Simulation summary

- Ga4TeSe2S (P3m1): PET-OMat-S+D3(BJ) (machine-learned potential) (remark: without LO-TO splitting) top optical phonon 307 cm⁻¹
- α-LiFeO2-type LiInO2, biaxially strained by +1.2% in the (001) plane: PBEsol (remark: without LO-TO splitting) top optical phonon 511 cm⁻¹
- Sr2ScTaO6 (R-3): SevenNet-l3i5 (machine-learned potential) (remark: without LO-TO splitting) top optical phonon 802 cm⁻¹
- Pt6TeSe5 (R32): MACE-MPA-0 (machine-learned potential) (remark: without LO-TO splitting) top optical phonon 179 cm⁻¹
- V4Ag5 (I4/mmm): PET-MAD-S 1.6 (machine-learned potential) (remark: without LO-TO splitting) top optical phonon 330 cm⁻¹
- Ti2Ag (I4/mmm): EAM (force field) (remark: without LO-TO splitting) top optical phonon 242 cm⁻¹
- Zr5CN4 (R-3m): PET-OMat-S (machine-learned potential) (remark: without LO-TO splitting) top optical phonon 570 cm⁻¹
- ZnSiN2 (P3m1), +1% [0001] uniaxial strain, lateral dimensions fixed: PBEsol (remark: without LO-TO splitting) top optical phonon 989 cm⁻¹